Calculated properties

formula; symmetry; method; result
Mg3Ni3PdO8; R-3m; r²SCAN+U; "pressure derivative of the band gap -9.2 meV/GPa; computed ∂Eg/∂(ln V) 1.50 eV; computed volume deformation potential of the minimum direct band gap 1.08 eV; d ln M/d ln V -0.02; bulk modulus 162 GPa"
CaCuAs2; Cmcm; r2SCAN meta-GGA; "Vzz at the Ca nucleus 1.24 ×10²¹ V/m²; quadrupole asymmetry parameter for calcium 0.10; abs(CQ) for Ca 1.23 MHz; highest pure quadrupole resonance frequency of calcium 0.262 MHz; Vzz at the Cu nucleus 2.79 ×10²¹ V/m²; quadrupole asymmetry parameter for copper 0.53"
AcMnAsO6; P312; r²SCAN+U shifted to the HSE06 gap; "direct absorption onset at α = 1 μm⁻¹ 4.33 eV; computed absorption onset relative to the band gap 0.07 eV; direct absorption onset at α = 10 μm⁻¹ 4.41 eV; optical absorption coefficient for vertical transitions at a wavelength of 589 nm 0.00 per μm; maximum theoretical PV efficiency for a 0.5-micrometer-thick absorber (direct absorption only) 0.0 %"
C17H16O4S2; C2/c; r²SCAN+rVV10; "shortest C–H distance 1.08 Å; shortest C–C distance 1.34 Å; shortest O–S distance 1.44 Å"
PdZn7; Fm-3m; r2SCAN meta-GGA; "shortest Pd–Zn distance 2.70 Å; shortest Zn–Zn distance 2.70 Å"
GaSnS2; I4/mcm; r2SCAN meta-GGA; "colour parameter L* 62; redness (a*) 0.00; colour coordinate b* 10; metric chroma C*ab 10"
K2Sn(SO4)2; R-3m; r²SCAN shifted to the HSE06 gap; "refractive index at 589 nm (E ⊥ c) 1.79; index of refraction along c at a wavelength of 589 nm 1.76"
Ba2Au4Zn3In; P-4m2; r2SCAN meta-GGA; "abs(CQ) for In 33.3 MHz; highest pure quadrupole resonance frequency of indium 5.55 MHz"
CaY2Sb2; P4/mbm; r²SCAN+rVV10; "G 41.7 GPa; E-modulus 102 GPa; Poisson ratio 0.22; ρ_calc 5.37 g/cc; bulk modulus 61.2 GPa; Ranganathan–Ostoja-Starzewski anisotropy index 0.03"
CsMnGaF6; Imma; r²SCAN+U shifted to the HSE06 gap; "long-wavelength refractive index 1.47; electronic part of the relative permittivity (εel) 2.17; RI at 589 nm 1.48; Δn (long-wavelength limit) 0.003; birefringence at a wavelength of 589 nm 0.003; constringence 78"
SrAg(CO3)2; C2/c; r2SCAN meta-GGA; magnetization M 0.00 μB per atom
LaRhSi; Pnma; r2SCAN meta-GGA; V/N 19.5 Å³ per atom
GaGeBr; Cmcm; r²SCAN+rVV10; "hole effective mass along the a axis 0.057 m0; hole effective mass along [001] 2.2 m0; b-axis hole mass mh,b 2.6 m0"
Nb2Fe3Si; P6_3/mmc; HSE06 hybrid DFT; computed VBM–CBM gap 0.00 eV
La2AgAuGe2; P3m1; r2SCAN meta-GGA; "negative of the ratio of the real to the imaginary part of the permittivity at 633 nm 0.08; total solar absorptance of an opaque surface 47 %; visible light transmittance of a 10 nm film 29 %; width of the hyperbolic frequency range 0.00 eV; average interband dielectric loss factor ε″ over the 800–2500 nm band 21"
MnPd14Ag; P4/mmm; r2SCAN meta-GGA; site-projected magnetic moment of Mn 4.22 μ_B